Calculated properties

With r2SCAN meta-GGA, we obtain for interstitial H near the interface of amorphous Al2O3 on amorphous InGa3Zn2O8 (0.6 Å into the amorphous InGa3Zn2O8 from interface 1, bonded to 1 O at charge +1, bonded to 1 Zn at charge -1) (remark: one site in one model; the same calculation in HSE06 missed its lab check) a Hubbard U of the defect level, U_eff, with q = 0 as the middle charge state of -3.38 eV.
With r2SCAN meta-GGA, we obtain for the Lomer edge dislocation in ZnS (F-43m) (Burgers vector 1/2⟨110⟩, line along ⟨110⟩, glide plane (001), lowest core structure found, dipole array with cores 19 Å apart) (remark: not checked against measurements; the crystal between the cell's cores is strongly sheared) an E/L (core + elastic), S/Zn core average of 1.174 eV/Å, an elastic energy prefactor Kb²/(4π) of the dislocation line of 0.406 eV/Å and an average excess volume per unit length of the S-core and Zn-core dislocations of 3.4 Å³/Å.